Computed values

We ran rev-vdW-DF2//r²SCAN+rVV10 on the reaction [C6H6N]* + GaCl3 → Cl* + [C6H6N]GaCl2 at a full inhibitor layer of aniline (bound by aniline + OH* → C6H6N* + H2O; 4.2 per nm²), less one molecule per cell, on amorphous HfO2 with 6.7 OH/nm² (1.19 nm² of surface per supercell) (remark: not checked against measurements; from a constrained structure, not a true saddle; one patch of a glass that a learned potential made) and found that its transition-state energy (relative to the separated reactants) is -0.42 eV and its activation barrier (from the adsorbed state) is 0.58 eV.